DFT results

Pt2Sr in Fd-3m was studied in r2SCAN meta-GGA, where its volume equals 19.9 Å³ per atom.

Within r2SCAN meta-GGA, CaLaAgF6 in P-6 is found to have a volume of 13.7 Å³ per atom.